Computed values

Crystal; Symmetry; System; Method; Remark; Result; expt.
Cd4BeTe5; I-4; -; G0W0@r2SCAN; -; "calculated G0W0 band gap used for the scissor correction of the spectrum 2.22 eV; calculated G₀W₀ gap 2.22 eV"; -
SrRh2Ga3; Cmcm; (130) face; DFT (r2SCAN); -; γ_surf 1.19 J/m²; -
Sr3Nd4O9; Cc; -; r2SCAN+rVV10; -; formation enthalpy -3.41 eV atom⁻¹; -
V6AlGe; Pm-3; -; DFT (r2SCAN); -; "modulus of rigidity (G) 56 GPa; Young's modulus E 153 GPa"; -
spinel magnesium indium oxide; Fd-3m; -; r2SCAN+rVV10; -; "modulus of rigidity (G) 65 GPa; Young's modulus E 170 GPa"; -
HfVCl6; P-31c; -; Boltzmann equation in r2SCAN+U+rVV10; without scattering by spins; "lattice thermal conductivity along the least conductive direction at 300 K (BTE, r2SCAN+U) 0.75 W/(m·K); κ_L,max/κ_L,min (300 K, r2SCAN+U+vdW) 4.09; Tr(κ_ph)/3 at 300 K from the phonon Boltzmann equation at the r2SCAN+U level 2.29 W/(m·K)"; -
CrB-type yttrium monosilicide; -; -; DFT (r2SCAN); -; formation enthalpy -0.90 eV atom⁻¹; formation enthalpy = -135 kJ/mol (298 K)
Pb5ZrTi4O15; Cmm2; gap: own; MPB, on r2SCAN; -; shortest wavelength with anomalous dispersion in a waveguide 657 nm; -
CaSb; Fm-3m; -; DFT (r2SCAN); -; net spin moment 0.00 Bohr magnetons per atom; -
InAl3N4; Cm; -; r2SCAN, of the electrons alone, at long wavelengths; -; "double refraction 0.067; index of refraction 2.194"; -
Mo3B4; Immm; -; isotropic Eliashberg theory in r2SCAN; -; r2SCAN superconducting transition temperature from isotropic Eliashberg theory including any spin-orbit correction 12.2 K; -
Ca3Ga2O6; I4/mmm; -; r2SCAN+rVV10; -; atomic volume 12.1 Å3/atom; -
MgScAlO4; Imma; -; hybrid DFT (HSE06); -; formation enthalpy -3.22 eV atom⁻¹; -
Sc6Sb5Te; C2/m; -; DFT (r2SCAN); -; compression modulus 70 GPa; -
MgV2O6 (magnesium metavanadate); P-1; -; r2SCAN+U with the gap of HSE06, with independent particles; -; "film k at 248 nm 0.81; thin-film refractive index (n) at λ = 248 nm 2.99"; -
Lu3PtAl3Ge2; P-62m; -; DFT (r2SCAN); -; "ρ_calc 9.35 g cm⁻³; formation energy with respect to competing phases -31 meV per atom; atomisation energy per atom 5.08 eV atom⁻¹; Fermi-level density of states 0.38 per eV per atom"; -
Mg3SeS2; Cc; -; DFT (r2SCAN); -; "ρ_calc 2.51 g cm⁻³; formation energy with respect to competing phases 27 meV per atom; atomisation energy per atom 3.84 eV atom⁻¹"; -
YRhGa; Pnma; -; isotropic Eliashberg theory in PBEsol; -; isotropic Eliashberg T_c 1.2 K; -
Sc2InN; P63/mmc; -; DFT (r2SCAN); -; net spin moment 0.00 Bohr magnetons per atom; -
Ti3W2O12; Pbcn; -; r2SCANh; -; atomic volume 16.3 Å3/atom; -
NaLa5Mg4W4O24; Cm; -; r2SCAN+rVV10; -; net spin moment 0.00 Bohr magnetons per atom; -
Ta3WTe2S6; Imm2; -; DFT (r2SCAN); -; "minimum plasma frequency over all directions 0.54 eV; largest principal plasma frequency 2.77 eV; intraband plasma frequency for a-axis polarisation 2.42 eV; plasma frequency ω_p along b 0.54 eV; plasma frequency along the c axis 2.77 eV; Fermi velocity (RMS average) 2.57 10⁵ m/s"; -
SrCa3O4; Cmmm; temperature: 300, grain: 20; hybrid DFT (HSE06); -; lattice part of the thermal conductivity parallel to c at 300 K (Boltzmann transport theory, HSE06 hybrid DFT) 10.12 W/(m·K); -
RaCu2O3; Cmmm; -; r2SCAN+U; -; "thermal-conductivity-weighted median phonon mean free path Λ_50 at 300 K (Boltzmann transport, r2SCAN with Hubbard U) 22.0 nm; four-phonon scattering fraction for heat-carrying modes at 300 K from the Boltzmann transport equation with r2SCAN+U 8.8 %"; -